{"formula": "Si(100)-2×1 passivated with one OH/H pair per dimer, OH aligned along one side of the row, after OH-to-Cl exchange at 0.8 nm⁻²", "case": "recoil ejection of SiCl from the surface, kick along the outward normal to the group SiCl as a whole, which has 3 Si-Si bonds to the surface and whose Si lies 2.10 Å below the highest atom, 1.18 nm² cell at 0 K", "xc": "r2SCAN molecular dynamics", "remark": "this method missed its lab check on differences between elements' cohesive energies; a weaker kick sends it skimming sideways, and might free it in the end; the threshold for a recoil of one of its atoms alone could be quite different", "recoil energy threshold [eV]": 9.83, "threshold recoil energy as a multiple of the removal energy without relaxation": 1.54}
{"formula": "F-bearing amorphous Al₂O₃, rearranged", "case": "recoil ejection of Al from the surface, kick along the outward normal to the Al atom, which has 3 Al-O and 1 Al-F bonds to the surface and lies 2.74 Å below the highest atom, 1.11 nm² cell at 0 K", "xc": "r2SCAN molecular dynamics", "remark": "not checked against measurements; it probably comes clear as an ion, and the cost of making it neutral is counted; a learned potential made the glass", "recoil energy threshold [eV]": 20.2, "threshold recoil energy as a multiple of the removal energy without relaxation": 1.18}
{"formula": "surface of amorphous HfO₂, initially bare, where 2.5 O per nm² are each replaced by 2 Br", "case": "recoil ejection of HfBr from the surface, kick along the outward normal to the group HfBr as a whole with ligands that it shared with its neighbours, which has 3 Hf-O, 3 Hf-Br and 1 Br-Hf bonds to the surface and whose Hf lies 1.62 Å below the highest atom, 1.19 nm² cell at 0 K", "xc": "r2SCAN molecular dynamics", "remark": "not checked against measurements; it passes close to another atom; a learned potential made the glass; the threshold for a recoil of one of its atoms alone could be quite different", "threshold energy for recoil ejection of Hf in the form of HfBr₄ [eV]": 19.9}
{"formula": "initially bare Cu(111), then modified (added H: 27.3 per nm²)", "case": "recoil ejection of H from the surface, kick along the outward normal to the H atom, which has 3 H-Cu bonds to the surface and is outermost, 0.66 nm² cell at 0 K", "xc": "r2SCAN molecular dynamics", "remark": "this method missed its lab check on differences between elements' cohesive energies; may be off, as the trajectory didn't conserve energy well", "recoil energy threshold [eV]": 2.66, "threshold recoil energy as a multiple of the removal energy without relaxation": 1.06}
{"formula": "initially bare cubic TaN(100), then modified (added Cl: 7.8 per nm²)", "case": "recoil ejection of Cl from the surface, kick along the outward normal to the Cl atom, which has 1 Cl-Ta bond to the surface and is outermost, 0.77 nm² cell at 0 K", "xc": "r2SCAN molecular dynamics", "remark": "not checked against measurements; may be off, as the trajectory didn't conserve energy well; the fragment may still share charge with the slab where its flight was stopped; r2SCAN probably overstates the slab's magnetism", "recoil energy threshold [eV]": 4.08}
{"formula": "initially adsorbate-free W(110) slab with H added at an areal density of 10.6 nm⁻²", "case": "recoil ejection of W from the surface, kick along the outward normal to the W atom, which has 10 W-W and 3 W-H bonds to the surface and lies 1.06 Å below the highest atom, 0.85 nm² cell at 0 K", "xc": "r2SCAN molecular dynamics", "remark": "this method missed its lab check on differences between elements' cohesive energies; the free atom's calculated spin isn't the real one's; it probably has to squeeze past another atom", "recoil energy threshold [eV]": 11.1, "threshold recoil energy as a multiple of the removal energy without relaxation": 1.08}